rMS-RPBEl gives a L12 Pd3Ag(111) slab (9.0 Å film) a work function of 4.85 eV.
r2SCAN+SOC predicts that a BaIrPtGa2(100) slab [P4/nmm] (6.6 Å film) has a work function of 3.52 eV.